Calculated properties

The point defect B_Cd in cubic CdTe (with the pure elements as reservoirs) was studied in r2SCAN+rVV10 with HSE06 band edges (remark: not checked against measurements), where its formation energy for EF in the middle of the band gap equals 2.93 eV and its stable charge state q at midgap EF equals 1 e.
Within r2SCAN on PBEsol geometries, germanium atoms randomly occupying iridium lattice sites in Ir in Fm-3m (5.8 per 100 lattice sites) is found to have an approximate Ir share of the projected DOS at the Fermi level of 99 % and an approximate Ge share of the projected DOS at the Fermi level of 1 %.
the insertion RuCl4(g) + SiF2(g) → Ru(SiClF2)Cl3(g) was studied in PBE0-D3(BJ) on a saddle from the learned potential OrbMol-v2 (remark: not checked against measurements; DFT didn't confirm this saddle; a ground state's spin is unsure), where its relative electronic energy ΔE of the singlet TS (separated reactants as zero) equals -17.9 kJ/mol.
Within r2SCAN on HSE06 geometries, a Hf_Al-Hf_Al pair in α-Al2O3 (charge 0, spin 1, about Ci symmetry, nucleus: O with 3 Al at 1.83 to 1.98 Å and 1 Hf at 2.08 Å, 2.08 Å from the atom with the most spin, mean of 2 alike) (remark: the ground state is unsure; in a test radical the isotropic part was over 25% off the all-electron value) is found to have a ¹⁷O isotropic hyperfine coupling constant of -5.60 MHz and an anisotropic ¹⁷O hyperfine coupling constant b (A∥ = a + 2b) of -1.15 MHz.
Within DFT-r2SCAN, an In atom (bonded to 6 O at 2.02 to 2.44 Å) in amorphous In-Ga-Zn oxide (In:Ga:Zn = 1:4:1) (defect-free, quenched sample 4) (remark: such values missed their lab check, which had only other elements; a learned potential made the glass) is found to have a ¹¹⁵In quadrupolar coupling constant C_Q of -284 MHz and an EFG asymmetry parameter η of 0.56.
Ca/Ti co-substituted AlN in the layered hexagonal phase, kept flat, with cation-site fractions of 8.33% and 8.33%, respectively (clamped to the wurtzite phase's (0001) plane at +3% biaxial strain, one quasi-random Al40Ca4Ti4N48 cell) was studied in HSE06 on r2SCAN+rVV10 geometries (remark: not checked against measurements), where its ΔE vs. wurtzite film equals 173.3 meV per formula unit.
Within PW6B95-D3(BJ)//ωB97X-D3(BJ), the post-reaction complex of the ligand exchange TiF4 + SnCl4 → TiClF3 + SnCl3F in the gas phase (singlet) (remark: not checked against measurements) is found to have an enthalpy relative to the separated reactants at 298 K of 21.1 kJ/mol.
Within LDA on r2SCAN+rVV10 geometries, La(Hf) substitutional point defect at the 180° domain wall with (010) wall plane in FE orthorhombic Pca2_1 HfO2 (with the tetragonal pattern kept and the polar layers in register, at -2% biaxial strain across the polar axis, charge -1, defect at (0, 0, 0) of the non-polar parent's cell, one defect per 52 Å² of wall, wall moving with oxygen staying in its cation tetrahedron) (remark: not checked against measurements; the wall slides freely from some places; uncorrected for its images' field, which can attract the wall; may be far too low, as this method favours a form midway through the step) is found to have an energy barrier for the domain wall to step through the defect in the easier direction of 0.001 eV and an Eb (wall step through the defect, harder direction) of 0.790 eV.
Within ωB97M-V/C-PCM//B3LYP-D4, hydrolysis of the Si–O bond in SiF3-OZr(OH)3 (zirconium silicate cluster model) by water in aqueous solution (3 further explicit waters, in pure water, associative path) (remark: this method missed its lab check; includes the metal's uptake of water; the metal may hold too few waters; forms with a further bridge, which can be much lower, were left out) is found to have a G(reactant complex) − G(separated reactants) at 25 °C of -62.5 kJ/mol, a ΔG_TS1 referenced to the separate reactants (Si–O bond making and H transfer, T = 25 °C) of -35.8 kJ/mol, a ΔG(INT1, adduct) at 25 °C relative to separated reactants of -62.3 kJ/mol, a Gibbs free energy of TS2 (2 H transfers) relative to the separated reactants at 25 °C of -15.6 kJ/mol, a ΔG of the second intermediate vs. separated reactants (adduct, 25 °C) of -48.0 kJ/mol and a ΔG‡ for Si-O bond formation via TS3 measured from the separated reactants at 25 °C of -24.3 kJ/mol.
the gas-phase ligand-exchange reaction Mo(CH2CHCH2)4 + SiH2Cl2 → Mo(CH2CHCH2)3Cl + SiH2ClCH2CHCH2 was studied in ωB97X-D3(BJ), where its activation entropy at 298 K and 1 bar relative to the separated reactants on the singlet surface equals -159.0 J/(mol K) and its ZPE correction to the singlet barrier height measured from the isolated reactants equals -0.8 kJ/mol.
Within r2SCAN with a full core hole, an O atom (neighbours Ga at 1.80 Å (which has 4 O), Ga at 1.96 Å (5 O), Ga at 1.98 Å (5 O)) in amorphous Ga2O3 (defect-free, quenched sample 7, rearranged to a lower form, 1 eV broadening, energy scale calibrated to ZnO's measured peak) (remark: such values missed their lab check; a learned potential made the glass) is found to have an O K-edge XANES onset energy at σ = 0.25 Mb of 532.93 eV, a spectral centroid Ec of the oxygen K-edge absorption in the range 528 to 548 eV of 538.82 eV, an O K-edge NEXAFS peak position (1st of 2) of 534.5 eV and an E_peak (O K-edge XAS, 2nd of 2 peaks) of 542.6 eV.
A surface Ni atom (bonded to 4 Si, and to N of the adsorbate; 0.4 Å above the adsorbate-free surface's top heavy atom) beside intact adsorbed Ta(NMe2)5 on bare, unpassivated NiSi(010) (space group No. 62, Pnma setting, b shortest) (coverage 0.44 per nm²) was studied in RPBE ΔSCF on r2SCAN+rVV10 geometries (remark: its lab check passed, but had no case like this; the thin slab distorts; the surface is metastable, as it has a lower form; at best metastable, as a reacted form is lower), where its Ni 2p3/2 chemical shift referenced to the substrate's own Ni 2p3/2 line equals -0.78 eV.
An O atom (bonded to 2 In and 2 Zn; 3.98 Å from the defect) at interstitial H (charge -1; as a hydroxyl; nearest metals Zn at 2.2 Å, Ga at 2.2 Å, In at 2.7 Å, Zn at 2.8 Å and Ga at 3.1 Å) in a-In–Ga–Zn–O with cation ratio In:Ga:Zn = 1:2:1 was studied in DFT-r2SCAN (remark: not checked against measurements; a learned potential made the glass; metals trap two of the electrons, and in HSE06 such forms are almost never as stable as charge +1; without the cell's charged background, about 0.2 eV higher per unit of positive charge; with the core hole its sign may differ), where its O 1s binding energy shift without final-state effects, relative to the O average in the defect-free film equals 0.16 eV and its O 1s binding energy shift in the initial-state approximation, relative to the same atom without the defect equals 0.25 eV.
the binding of the C2H3O2⁻ anion to [VO(H2O)5]²⁺ yielding [VO(C2H3O2)(H2O)4]⁺ + H2O in water (ligand, in any protonation state: acetate) was studied in PBE0-D3(BJ)/SMD//B3LYP-D4 with 12 explicit outer waters (remark: the same calculation in ωB97M-V/SMD missed its lab check; the method's mean absolute error on like measurements is 3.3 log units; a structure keeps a stray imaginary mode), where its log K for binding at 25 °C equals 5.6.
Within a mean-field microkinetic model on r2SCAN+rVV10//rev-vdW-DF2 (worse than guessing on published processes), thermal ALD of CoSi2 on Si-terminated CoSi2(111) using CoH(PF3)4 and then SiH4 (doses: 10 Pa for 2 s then 100 Pa for 10 s, with 5 s purges) (remark: this model missed its lab check; growth from the precursor alone may be false; no growth of CoSi2, with solid SiP favoured; that may be false, as this functional puts deposition too far uphill) is found to have a net GPC (Co, 300 °C) of 0.00 atoms/nm² and a net GPC (Si, 300 °C) of 0.00 atoms/nm².
the gas-phase ligand-exchange reaction ScHCl2 + AlH3 → ScH2Cl + AlH2Cl was studied in collision-limit rate theory on PBE0-D3(BJ)//ωB97X-D3(BJ) (remark: not checked against measurements; no saddle was found, and the real rate may be far lower; the pair may be trapped as a complex), where its upper bound on log10(k∞/cm³ molecule⁻¹ s⁻¹) at 100 °C equals -18.0, its upper bound on log10(k∞/cm³ molecule⁻¹ s⁻¹) at 200 °C equals -16.0, its upper bound on log10(k∞/cm³ molecule⁻¹ s⁻¹) at 300 °C equals -14.7 and its upper bound on log10(k∞/cm³ molecule⁻¹ s⁻¹) at 400 °C equals -13.7.
the reaction SiCl4* → SiCl3* + Cl* on Co/Si-terminated CoSi(100) precovered with 0.6 iPr-dad per nm² (1.56 nm² cell, iPr-dad: 1,4-diisopropyl-1,4-diazabutadiene) was studied in harmonic transition-state theory on r2SCAN+rVV10//rev-vdW-DF2 (remark: the same calculation in rev-vdW-DF2 missed its lab check on clean surfaces' barriers; DFT didn't follow the whole path; the slab's lower magnetic state isn't used; may be too fast, as any rise to the separated fragments isn't counted), where its decadic logarithm of the forward rate coefficient in s⁻¹ at 200 °C equals 9.1, its decadic logarithm of the forward rate coefficient in s⁻¹ at 300 °C equals 9.7 and its decadic logarithm of the forward rate coefficient in s⁻¹ at 400 °C equals 10.1.
Within LAK on r2SCAN geometries, an O atom (bonded to 2 Ga and 1 Zn; 3.35 Å from the defect) at an O vacancy (charge +2; the missing O was bonded to 2 Ga and 1 Zn; nearest metals Zn at 1.9 Å, Ga at 2.5 Å, Ga at 2.8 Å, Ga at 2.8 Å and Ga at 3.2 Å) in amorphous gallium-zinc oxide (2:1 Ga:Zn) (remark: such values missed their lab check; a learned potential made the glass) is found to have a C_Q(¹⁷O) of 4.64 MHz.
the decomposition of NiCl2* to NiCl* + Cl* over Al/Ni-terminated NiAl(110) in the presence of coadsorbed C2H5 (5.3 nm⁻²) (0.94 nm² cell) was studied in harmonic transition-state theory on optB88-vdW//rev-vdW-DF2 (remark: the same calculation in rev-vdW-DF2 missed its lab check on clean surfaces' barriers; an adsorbed state may be short-lived; the layer rearranges into a lower form than its reference; the layer has a lower arrangement that the search missed; the saddle has no imaginary mode on a rigid slab; counts from the reactant's rearranged layer; the top may be too high, as its layer is in a higher form than the reactant's), where its 300 °C reverse rate constant per site at unit coverages, log10(k/s⁻¹) equals 2.5.
zinc-blende-type ZnO alloyed with La, with cation-site fractions of 8.33% La and 4.17% compensating vacancies (stress-free, one quasi-random Zn42La4O48 cell) was studied in r2SCAN+rVV10 (remark: not checked against measurements), where its lattice parameter a equals 4.587 Å.
Within r2SCAN with HSE06 band edges, interstitial Ta in monoclinic ZrO2 in P21/c (remark: a lower state may be missing; spin-orbit coupling matters here, and is left out; less sure for a partly filled d or f shell; a charge may not be stable; the host's gap may be too narrow) is found to have a (+2/+1) double donor level above the valence band of 4.00 eV, a (+2/+1) double donor level below the conduction band of 1.21 eV, a (+1/0) donor level above the valence band of 4.17 eV and a (+1/0) donor level below the conduction band of 1.04 eV.
CH3CH(CH3)OH* → CH3CH(CH3)O* + H* on Mo(110) precovered with 2.9 (CH3)3CN/nm² (1.75 nm² cell) was studied in harmonic transition-state theory on RPBE//rev-vdW-DF2 (remark: may be too fast, as any rise to the separated fragments isn't counted; the reactant is unbound in this method, so this means little), where its decadic logarithm of the forward rate coefficient in s⁻¹ at 200 °C equals 8.3, its decadic logarithm of the forward rate coefficient in s⁻¹ at 300 °C equals 8.9 and its decadic logarithm of the forward rate coefficient in s⁻¹ at 400 °C equals 9.4.
gaseous SiMe2F (name: fluorodimethylsilicon) was studied in binary-encounter-Bethe (BEB) theory on G0W0 levels//ωB97X-D3(BJ) (remark: not checked against measurements), where its electron energy E_max at peak ionization cross section equals 76 eV.
The reaction Ti-O + CH3OH → Ti-OCH3 + H-O of one molecule with one Ti-O bond in amorphous TiO2 (at one 1.84 Å bond picked for a low transition state, with the attacked Ti bonded to 6 O, and the leaving O to 2 Ti at an angle of 101° to the bond) was studied in r2SCAN+rVV10 (remark: this method missed its lab check on reaction energies; a learned potential made the glass; other bonds change too; the search is unsure in glasses with a metal; includes a lasting rearrangement of the glass), where its change in Gibbs free energy on reaction at 1 bar per gaseous species and 25 °C equals 0.66 eV, its change in Gibbs free energy on reaction at 1 bar per gaseous species and 400 °C equals 1.41 eV and its change in Gibbs free energy on reaction at 1 bar per gaseous species and 900 °C equals 2.37 eV.
polar orthorhombic (Pca21) HfO2 with Gd on 12.5% of the cation sites and compensating vacancies on 3.12% of the O sites ((111) film at 0% biaxial strain, one quasi-random Hf28Gd4O62 cell, lowest unconstrained path found for polarization reversal in 32 formula units) was studied in DFT-PBEsol (remark: not checked against measurements), where its ferroelectric switching barrier equals 37.4 meV per formula unit.
Within transition-state theory on HSE06-D3(BJ)//r2SCAN+rVV10, the etch step (*Si)2(*SiI)SiI + Br(g) → (*Si)2SiIBr + *SiI• (Br• breaking the Si-Si dimer bond) on Si(100)-(2×1), with one I on each dimer atom (1.18 nm² cell) (remark: this method missed its lab check on barriers; includes the strain of a crowded layer; semilocal DFT tends to lower or remove radicals' barriers; without the halogen atom's spin-orbit coupling) is found to have a log10 of the reaction rate per free site (s⁻¹) from the gas at 1 Torr and 250 °C of 1.1 and a log10 of the reaction rate per free site (s⁻¹) from the gas at 1 Torr and 600 °C of 2.1.
Within HISS, V_O defect in the interface region of a-ZrO2 on a-SiO2 (1.4 Å into the amorphous SiO2 from interface 2, at a site bonded to 2 Si + 1 Zr) (remark: one site in one model; a metastable level in HSE06; the same calculation in HSE06 missed its lab check) is found to have a +2/+1 trap level above the valence band edge of amorphous ZrO2 of 4.82 eV and a +1/0 trap level above the valence band edge of amorphous ZrO2 of 3.74 eV.
C_O near the a-Al2O3/a-InGaZn4O7 interface (6.6 Å into the amorphous InGaZn4O7 from interface 1) was studied in DFT-HSE06 (remark: one site in one model; the glass itself may hold the carrier; a nearby site is lower; a lower state of another sort isn't counted; includes a wider rearrangement of the stack; an unsure charge correction; this method missed its lab check), where its +6/+4 trap level above the valence band edge of amorphous InGaZn4O7 equals 1.95 eV.
The etch step (*Sb)2(*SbF)GaF → the surface without it + GaF(g) (GaF leaving; once the site has reacted with 1 F2) on clean (110) surface of GaSb (1.58 nm² cell) was studied in r2SCAN+rVV10 (remark: not checked against measurements; it's only for a move to another site), where its energy change of the surface reaction up to the adsorbed products, without desorption equals 0.89 eV.
Within RPBE//rev-vdW-DF2, the reaction TaCp2(NH)* → TaCp2* + NH* on N-terminated ε-TaN(10-11) is found to have an energy barrier for the surface reaction from the adsorbed initial state of 0.77 eV.
The point defect Zr_Nb in NbAl3 in I4/mmm (rich limits set by the pure elements or spontaneous vacancies, ignoring other compounds) was studied in RPBE on r2SCAN geometries (remark: not checked against measurements), where its dissolution energy of Zr from bulk Zr (Nb-rich) equals 0.02 eV and its dissolution energy of Zr from bulk Zr (Al-rich) equals -1.65 eV.
Within PBEsol on r2SCAN geometries, the point defect Zr_i in Ta4N5 in I4/m (remark: not checked against measurements; it pushes an atom of Ta off its site) is found to have a Zr defect formation energy (reference: elemental bulk Zr) of -1.00 eV.